Formula; System; Functional; Remark; Shortest Si-O bond distance [Å]; Maximum Si–O bond length [Å]; Interatomic distance of the Si-O bond (substrate to adsorbate) [Å]
amorphous SiO2 bearing 4.1 fluorine atoms per square nanometer; "surface Si atom (bonded to 3 O, and to O of the adsorbate; 3.3 Å below the adsorbate-free surface's top heavy atom) beside reacted acetone (inserted into a surface Si-O bond), θ = 0.69 nm⁻²"; r2SCAN+rVV10; "one small patch, and a learned potential made the glass; the surface is metastable, as it has a lower form; other products may be lower"; 1.62; 1.63; 1.61